Task: estimate the r2SCAN result for Mg9In2Bi [P4/mmm].
Answer: heat of formation -0.11 eV atom⁻¹

Task: estimate the r2SCAN result for tetragonal Na₂Li₂SeS [#99].
Answer: heat of formation -1.38 eV atom⁻¹

Q: What does r2SCAN give for hexagonal Y₂Au₃Al₆ [#189]?
A: The heat of formation is -0.66 eV atom⁻¹.

Q: What does r2SCAN give for tetragonal FeRh₃ [#139]?
A: The heat of formation is -0.09 eV atom⁻¹.

Task: estimate the r2SCAN result for tetragonal Cu₃MnS₄ [#121].
Answer: heat of formation -0.49 eV atom⁻¹

Task: estimate the r2SCAN result for Pd15PtSn4 [P4/mmm].
Answer: heat of formation -0.40 eV atom⁻¹

Task: estimate the r2SCAN+rVV10 result for Ba4TeSe3 [I4/mmm].
Answer: heat of formation -2.30 eV atom⁻¹

Q: What does r2SCAN give for orthorhombic ScHfCu₁₀ [#47]?
A: The heat of formation is -0.08 eV atom⁻¹.